monoclinic Mo2VReS8 in Cm, substitutional nitrogen impurity at the sulfur site (site 6 of 8), substitution level 1/16
functional: PET-OMat-S (machine-learned potential)
remark: doubtful: it includes the strain energy of another functional's geometry
energy of substitution: 1.30 eV

orthorhombic SrCa2ZnN in Pmmm, substitutional sodium impurity at the strontium site, substitution level 1/6
functional: r²SCAN
energy of substitution: 1.01 eV

IrCo4Cu3Al8 in Pmm2, Li substituting for Cu (next to 8 Al, 5 Cu and 1 Ir), 1 in 6
functional: HSE06
remark: doubtful
energy of substitution: 0.04 eV

Sr2AuCu in P21/m, Na substituting for Sr (next to 3 Au and 4 Cu), 1 in 16
functional: HSE06
energy of substitution: 0.65 eV

rhombohedral BaTiO3, substitutional rubidium impurity at the barium site, substitution level 1/9
functional: LDA
remark: doubtful: it includes the strain energy of another functional's geometry
energy of substitution: 4.92 eV

tetragonal Ni2B in I4/mcm, substitutional antimony impurity at the nickel site, substitution level 1/16
functional: AM05
remark: doubtful: it includes the strain energy of another functional's geometry
energy of substitution: 2.54 eV

L10 CoPt in P4/mmm, substitutional scandium impurity at the platinum site, substitution level 1/16
functional: HSE06
remark: doubtful: the cell isn't fully relaxed
energy of substitution: -0.66 eV

hexagonal Hf3Ir2Au3 in P-62m, substitutional cadmium impurity at the gold site, substitution level 1/9
functional: PET-OMAD-S (machine-learned potential)
energy of substitution: 0.47 eV

monoclinic Hf4Zr2CN5 in C2/m, substitutional phosphorus impurity at the nitrogen site (site 2 of 3), substitution level 1/15
functional: TM
remark: doubtful: it includes the strain energy of another functional's geometry
energy of substitution: 3.28 eV

trigonal Ge2As2Te5 in P-3m1, substitutional antimony impurity at the arsenic site, substitution level 1/8
functional: LDA
remark: doubtful: it includes the strain energy of another functional's geometry
energy of substitution: -0.12 eV

τ-MnAl, substitutional tantalum impurity at the manganese site, substitution level 1/16
functional: HSE06
remark: doubtful
energy of substitution: -0.14 eV

In3AlAsSb3 in P3m1, P substituting for As, 1 in 4
functional: HSE06
energy of substitution: 0.26 eV

2H-VS2 in P63/mmc, substitutional tantalum impurity at the vanadium site, substitution level 1/8
functional: SevenNet-l3i5 (machine-learned potential)
remark: doubtful: it includes the strain energy of another functional's geometry
energy of substitution: -0.36 eV

monoclinic InGaAlP3 in Pm, substitutional germanium impurity at the gallium site (site 1 of 2), substitution level 1/4
functional: MACE-MPA-0 (machine-learned potential)
energy of substitution: 1.30 eV

Sr2PdIn2Sn4 in I4/mmm, Ba substituting for Sr, 1 in 8
functional: BEEF-vdW
remark: doubtful: it includes the strain energy of another functional's geometry
energy of substitution: -0.30 eV

triclinic InGa3PSb3 in P1, substitutional germanium impurity at the antimony site (next to 3 Ga and 1 In), substitution level 1/12
functional: GAM
remark: doubtful: it includes the strain energy of another functional's geometry
energy of substitution: 0.67 eV

Hf3Zr3IrSb2 in P31m, Mo substituting for Zr, 1 in 9
functional: PET-OMat-S (machine-learned potential)
energy of substitution: 1.67 eV

K3Na3Bi2 in P3m1, Cs substituting for K (next to 4 Bi, 1 K and 6 Na), 1 in 12
functional: HSE06
energy of substitution: 0.35 eV

hexagonal Fe3Sn, substitutional cadmium impurity at the iron site, substitution level 1/18
functional: optB88-vdW
remark: doubtful: it includes the strain energy of another functional's geometry
energy of substitution: 1.34 eV

monoclinic W3S4Te2 in Cm, substitutional bismuth impurity at the tellurium site (site 1 of 2), substitution level 1/6
functional: vdW-DF
remark: doubtful: it includes the strain energy of another functional's geometry
energy of substitution: 1.41 eV

tetragonal MgLa2CoC in P4/mmm, substitutional boron impurity at the carbon site, substitution level 1/6
functional: r²SCAN
energy of substitution: 0.55 eV

trigonal ordered Sn0.1875Si0.3125Ge0.5 in P3m1, substitutional indium impurity at the silicon site (site 1 of 5), substitution level 1/15
functional: PBEsol
energy of substitution: 0.25 eV

RhPd6Ni in P4/mmm, Cu substituting for Rh, 1 in 4
functional: optPBE-vdW
remark: doubtful: it includes the strain energy of another functional's geometry
energy of substitution: -0.55 eV

stibnite Sb2S3 in Pnma, substitutional indium impurity at the antimony site (5-fold site), substitution level 1/16
functional: PET-OMat-S+D3(BJ) (machine-learned potential)
energy of substitution: -0.19 eV